reaction [Al(H2O)6]³⁺ + F⁻ ⇌ [AlF(H2O)5]²⁺ + H2O in aqueous solution / ωB97M-V/SMD//B3LYP-D4 with 12 explicit outer waters plus a DLPNO-CCSD(T) correction found without them (remark: the same calculation in ωB97M-V/SMD missed its lab check; the method's mean absolute error on like measurements is 2.3 log units) / log10 of the association constant at 25 °C: 8.0
gaseous MoO2H2 / PBE0-D3(BJ) / d(Mo-O), centre to ligand: 1.660 Å / d(Mo-H), centre to ligand: 1.718 Å / intrinsic atomic orbital charge on the central Mo: 1.46 e / QTAIM atomic charge q(Mo) at the central atom: 2.28 e
diamond-cubic Ge [Fd-3m], N on Ge's site next to Si on Ge's site, at the measured lattice, charge -1 / r2SCAN / Bader atomic charge at a single Ge site (distance to defect centre: 4.1 Å): -0.01 e / mean QTAIM charge q(Ge) of 2 atoms 4.6 Å from the centre of the defect: -0.02 e / mean QTAIM charge q(Ge) of 2 atoms 4.8 Å from the centre of the defect: -0.01 e / Bader atomic charge at a single Ge site (distance to defect centre: 5.3 Å): -0.02 e
reduced-density amorphous InGaZnO4 (ρ = 5.24 g cm⁻³), Ga atom (bonded to 4 O at 1.82 to 1.88 Å) (the lower in coupling of 2 such), non-defective cell, melt-quench realization 5 / r2SCAN with semicore states (remark: such values missed their lab check; a learned potential made the glass) / ⁷¹Ga quadrupolar coupling constant C_Q: 13.5 MHz
amorphous ternary oxide containing indium and gallium in a mole ratio of 1 to 5, O atom (bonded to 3 Ga; 3.88 Å from the defect) at interstitial H (charge -1; as H on metal; nearest metals Ga at 1.6 Å, Ga at 2.0 Å, Ga at 2.4 Å, In at 3.1 Å and Ga at 3.2 Å) / LAK on r2SCAN geometries (remark: such values missed their lab check; a learned potential made the glass; usually not the lowest form at this charge) / C_Q(¹⁷O): 3.44 MHz
Si(001)-(2×1):Cl, neutral Te atom on Si's site, lateral cell area of 2.36 nm² / r2SCAN+rVV10 (remark: this method missed its lab check) / energy change on moving the atom from the ninth to the second layer: -0.47 eV / energy of the atom in the third layer between the dimer rows relative to the ninth layer: -0.04 eV / segregation energy from the ninth to the fourth atomic layer (between the dimer rows), negative if favourable: -0.14 eV / fourth-layer segregation energy under a dimer row, referenced to the ninth layer, negative if favourable: 0.02 eV / sixth-layer segregation energy, referenced to the ninth layer, negative if favourable: 0.02 eV / segregation energy from the ninth atomic layer to the top atomic layer, with that site's Cl gone to the gas as ½ Cl2 (negative if favourable): 0.02 eV
rock-salt MgO with 8 Sr for Mg in 16 formula units, one quasi-random cell, stress-free, space group P1, pseudocubic axes a ≤ b ≤ c / LDA (remark: not checked against measurements) / cell length a: 4.610 Å / b-axis length: 4.780 Å / c-axis lattice constant: 4.883 Å / formula-unit volume: 26.88 Å^3 / largest cell-angle deviation Δθ_max from 90°: 1.6 degrees
Ti at the Ru(0001)/Ta-terminated WC-type TaN(0001) coincidence interface, area per solute 1.01 nm², supercell with 16:13 surface cells, rotation angle 13.9°, in-plane strains in TaN of 2.2% and 2.2% / PBEsol (remark: the same calculation in r2SCAN missed its lab check; an idealized interface, with no sites tried inside the TaN; the conductor would break within itself first) / Rice-Wang change in work of separation per solute atom, solute on the Ru fracture surface (negative if embrittling): -0.33 eV
gaseous PCl2Br, name: bromodichlorophosphine / ωB97X-D3(BJ) / mode 1 harmonic frequency (6 modes sorted low to high): 159 cm^-1 / mode 2 harmonic frequency (6 modes sorted low to high): 170 cm^-1 / mode 3 harmonic frequency (6 modes sorted low to high): 241 cm^-1 / mode 4 harmonic frequency (6 modes sorted low to high): 430 cm^-1 / mode 5 harmonic frequency (6 modes sorted low to high): 528 cm^-1 / mode 6 harmonic frequency (6 modes sorted low to high): 533 cm^-1
amorphous In-Ga-Zn-O (In:Ga:Zn = 3:1:2), O atom (bonded to 1 In, 1 Ga and 1 Zn at 1.94 to 2.16 Å), non-defective cell, melt-quench realization 2 / r2SCAN (remark: such values missed their lab check; a learned potential made the glass) / C_Q(¹⁷O): -4.03 MHz / η (EFG): 0.13
4-layer WS2 with AbA CaC AbA BaB stacking, bottom-up stacking notation, uppercase anions / r2SCAN+rVV10 (remark: not checked against measurements) / layer 1 contribution to the CBM (layers counted from the bottom): 13 % / layer 2 contribution to the CBM (layers counted from the bottom): 40 % / layer 3 contribution to the CBM (layers counted from the bottom): 33 % / layer 4 contribution to the CBM (layers counted from the bottom): 14 %
4H-SiC [P63mc], interstitial Ta, 4H polytype, charge -1, atom: Si with 4 C at 1.87 to 2.03 Å and 1 Ta at 2.39 Å, 2.4 Å from the defect / r2SCAN / Si Bader charge q (ground state): 2.44 e / shift in the QTAIM atomic charge of Si from its value in the defect-free crystal: -0.30 e
bare W(110), reaction HBpin → C6H12BO2* + H* (by C-H scission; HBpin = pinacolborane), 1.13 nm² cell, gas at 10 Pa / transition-state theory on r2SCAN+rVV10 (remark: this method missed its lab check on sticking probabilities; with estimated vibrations) / common logarithm of the net per-site reaction rate in s⁻¹ at 150 °C, competition from other reactions ignored: 4.4 / common logarithm of the net per-site reaction rate in s⁻¹ at 250 °C, competition from other reactions ignored: 4.3 / common logarithm of the net per-site reaction rate in s⁻¹ at 350 °C, competition from other reactions ignored: 4.3 / common logarithm of the net per-site reaction rate in s⁻¹ at 450 °C, competition from other reactions ignored: 4.2
zincblende SiGe [No. 216], N-on-Si substitution (N_Si), ordered alloy, total magnetic moment 0 μB for q = +1 and 1 μB for q = 0 / HSE06 / (+/0) level relative to the valence band maximum: 0.53 eV / (+/0) level's depth below the conduction band minimum: 0.57 eV
cyclo[C(CH2CH3)(O)CCCCH]* → CH3CH2C(C)(O)CHCC* on Ru(10-15) / harmonic transition-state theory on optB88-vdW//rev-vdW-DF2 (remark: the same calculation in rev-vdW-DF2 missed its lab check on barriers; the barrier may be too low, as DFT didn't follow the whole path) / log10 k_fwd (s⁻¹) at 200 °C: 10.5 / log10 k_fwd (s⁻¹) at 300 °C: 11.0 / log10 k_fwd (s⁻¹) at 400 °C: 11.4 / lg(k_rev/s⁻¹) at 300 °C: 1.8
gas-phase ion-pair formation e⁻ + MgCp(SH) → MgCp⁺ + SH⁻ + e⁻ / B2GP-PLYP-D3(BJ)//ωB97X-D3(BJ) (remark: not checked against measurements) / 0 K thermochemical limit for the reaction: 7.99 eV